Computed values

Within SCAN+rVV10, C7H9NO2S [P1] (remark: doubtful) is found to have a hole mass (harmonic mean over directions) of 4.169 m_e.

tetragonal InAl4As4Sb [#119] ((001) plane strained biaxially by +1.6%) was studied in LAK, where its hole mass (harmonic mean over directions) equals 0.256 m_e.

Within PBEsol, orthorhombic RbNaBi2Ti4O12 [#38] (lattice parameters set to KNaBi2Ti4O12 values) (remark: doubtful: it relaxed to a cell whose proportions differ from the given one's by over 8%) is found to have a hole mass (harmonic mean over directions) of 1.503 m_e.

Within PBEsol, tetragonal Sr2Ca2AsBiO [#107] ((110) plane strained biaxially by -3%) (remark: doubtful) is found to have a hole mass (harmonic mean over directions) of 0.291 m_e.

Within r2SCAN, Ba2SbTaO6 [C2/m] (remark: doubtful) is found to have a hole mass (harmonic mean over directions) of 0.331 m_e.

monoclinic CHN5O3 [#9] (uniaxial strain ε = -0.8% along [001]) was studied in LDA (remark: doubtful), where its hole mass (harmonic mean over directions) equals 4.172 m_e.

orthorhombic SrScAgTe3 [#63] was studied in PBEsol (remark: doubtful: the gap is so narrow that the bands may be inverted), where its hole mass (harmonic mean over directions) equals 0.234 m_e.

orthorhombic Cs2CdSi [#63] was studied in r2SCAN, where its hole mass (harmonic mean over directions) equals 0.501 m_e.

rhombohedral HgMgS2 [#160] was studied in PBEsol+D3(BJ), where its hole mass (harmonic mean over directions) equals 0.293 m_e.

Within r2SCAN, tetragonal PbZn4Te5 [#119] is found to have a hole mass (harmonic mean over directions) of 0.307 m_e.

Within r2SCAN, tetragonal Zn4O3S [#121] (uniaxial strain ε = +0.8% along [110]) is found to have a hole mass (harmonic mean over directions) of 0.490 m_e, an energy relative to the unstrained cell of 0.301 meV/atom and a uniaxial stress, positive in tension of 0.891 GPa.

orthorhombic Hf3ZrO8 [#65] was studied in HSE06 (remark: doubtful), where its hole mass (harmonic mean over directions) equals 0.754 m_e.

Within TASK, monoclinic CuAl2S3I [#8] is found to have a hole mass (harmonic mean over directions) of 1.972 m_e.

Within rev-vdW-DF2, triclinic C22H18O2 [#2] (at a pressure of 2 GPa) (remark: doubtful) is found to have a hole mass (harmonic mean over directions) of 3.579 m_e.

Within GLLB-SC, rhombohedral In2O3 (remark: doubtful) is found to have a hole mass (harmonic mean over directions) of 1.564 m_e.

scheelite-type ErAsO4 was studied in HSE06, where its hole mass (harmonic mean over directions) equals 1.817 m_e and its largest spin moment on one atom equals 2.978 μB.